DFT results

Within B3LYP, rhombohedral SrMgTe2 [R-3m] is found to have a calculated smallest direct gap of 3.242 eV.
A15 Ti3Ir (under biaxial strain of +3.6% in the (001) plane) was studied in HSE12s, where its calculated band gap equals 0.00 eV. Experiment gives unstrained Ti3Ir (A15, Pm-3n) a band gap of 0 eV (a metal, no gap).
Within PET-OMat-S (machine-learned potential), Cd2HgSTe2 [P3m1] is found to have a Voigt–Reuss–Hill shear modulus of 14.07 GPa, an E_Hill of 37.56 GPa, a stiffness matrix element C11 of 59.40 GPa, a stiffness matrix element C12 of 27.43 GPa, a stiffness matrix element C13 of 25.09 GPa and a stiffness matrix element C33 of 66.49 GPa.
Within OFR2, cubic VW [Pm-3m] is found to have a volume per atom of 14.3 A^3/atom.